First-principles data

PBEsol on r2SCAN geometries predicts that amorphous Ni55W45 with one W atom replaced by Hf (averaged over sites) (remark: not checked against measurements; a learned potential made the glass; only 1 site gave a value; sites were chosen for an easy hop of the host's atom) has a binding energy to a neighbouring W vacancy (positive if they attract) of 0.33 eV and a barrier to hop into a neighbouring W vacancy of 0.37 eV.

RPBE on r2SCAN+rVV10 geometries gives a metal-ferroelectric-metal stack of (111)-oriented Pca2_1 Hf0.5Zr0.5O2 and Pt(111) electrodes at zero bias (10 cation layers thick, ordered alloy, fcc Pt strained to match the film, abrupt interfaces, single domain, polarization relative to cubic fluorite) (remark: the same calculation in r2SCAN+rVV10 missed its lab check; an electrode reconstructed; includes any change in the interface's bonding) a change in the electron barrier on polarization switching (pointing away from the electrode minus toward it) of 0.02 eV.